DFT results

tetragonal ordered W0.8Mo0.2 in I4/m, No. 87 by time-dependent LDA -> main EELS peak energy (TDDFT) 25.3 eV
LiMgCl3 in R3 by time-dependent LDA -> main EELS peak energy (TDDFT) 19.9 eV
Li2Al3O4N in R-3m by time-dependent r²SCAN -> main EELS peak energy (TDDFT) 25.0 eV
monoclinic RbGdCl4 in P2/c, No. 13 by time-dependent LDA -> main EELS peak energy (TDDFT) 21.4 eV
tetragonal ThRh2B2C in I4/mmm, No. 139 by time-dependent LDA -> main EELS peak energy (TDDFT) 30.1 eV
hexagonal MoRu2B5 in P-6m2, No. 187 by time-dependent LDA -> main EELS peak energy (TDDFT) 26.7 eV
tetragonal TaV4C5 in I4/m, No. 87 by time-dependent LDA -> main EELS peak energy (TDDFT) 26.0 eV
tetragonal GdIr2Si2 in P4/nmm, No. 129 by time-dependent LDA -> main EELS peak energy (TDDFT) 20.5 eV
cubic EuB6 in Pm-3m, No. 221 by time-dependent LDA -> main EELS peak energy (TDDFT) 19.5 eV
trigonal Tc2Pt2B in P3m1, No. 156 by time-dependent LDA -> main EELS peak energy (TDDFT) 29.8 eV
orthorhombic NbWB2 in Amm2, No. 38 by time-dependent LDA -> main EELS peak energy (TDDFT) 25.0 eV
hexagonal Os2Ir7C in P-6m2, No. 187 by time-dependent r²SCAN -> main EELS peak energy (TDDFT) 33.7 eV
hexagonal Ac3BeAlS7 in P63, No. 173 by time-dependent r²SCAN -> main EELS peak energy (TDDFT) 24.3 eV
LiPS2 in Cc by time-dependent LDA -> main EELS peak energy (TDDFT) 19.2 eV
cubic Os2AlSi in Fm-3m, No. 225 by time-dependent r²SCAN -> main EELS peak energy (TDDFT) 25.3 eV
double perovskite K2NaAlH6 by time-dependent LDA -> main EELS peak energy (TDDFT) 12.8 eV
orthorhombic Si3N4 in Pnma, No. 62 by time-dependent r²SCAN -> main EELS peak energy (TDDFT) 24.4 eV